First-principles data

formula & space group & functional & result \\
\hline
monoclinic AcCe2Rb3Se6 & C2/m & HSE06 & calculated smallest valence-to-conduction band separation at the same k-point 3.31 eV \\
LiMn4O8 & P212121 & r²SCAN+U & electron effective mass m* 4.30 mₑ \\
cubic Ba2IrLaO6 & Fm-3m & r²SCAN & calculated energy gap including spin-orbit interaction 0.00 eV \\
InHF & C2/m & r²SCAN+rVV10 & width of the hyperbolic region 1.61 eV; average interband dielectric loss factor ε″ over the 800–2500 nm band 9.7 \\
trigonal F6KMoNa & P-31c & r²SCAN+U & formation energy -2.9 eV/atom \\
rhombohedral MoV7 & R-3m & r²SCAN & V 3d partial density of states at the Fermi level per eV per V atom 1.17; Mo 4d partial density of states at the Fermi level per eV per Mo atom 0.57 \\
rhombohedral AsPZr2 & R3m & r²SCAN & shear modulus 80.9 GPa; Young's modulus E 202 GPa; Poisson's ratio 0.25; volumetric mass density 6.15 g/cm3; bulk modulus (K) 134 GPa; universal elastic anisotropy (AU) 0.43 \\
tetragonal LaO8V2Y & I-4m2 & r²SCAN & Vzz at the La nucleus 4.85 ×10²¹ V/m²; ηQ(La) 0.00; absolute value of the nuclear quadrupole coupling constant of lanthanum 24.2 MHz; max. NQR freq. (La) 5.18 MHz; Vzz at the Y nucleus 0.80 ×10²¹ V/m²; ηQ(Y) 0.00 \\
orthorhombic KPaSe4 & Cmme & r²SCAN+rVV10 & convex hull distance ΔE_hull 22 meV per atom; energy of cohesion 4.40 eV/atom; volumetric mass density 5.79 g/cm3; spin-orbit-corrected formation energy per atom -1.308 eV/atom \\
Fr2Pu2O7 & C2/m & HSE06 & calculated bandgap 2.3 eV \\
monoclinic CS2V6 & C2/m & r²SCAN & resistivity × MFP, worst axis 18.6 ×10⁻¹⁶ Ω m² \\
orthorhombic Fe2IrPd & Pmmm & r²SCAN & magnetization M 0.0 μ_B/atom \\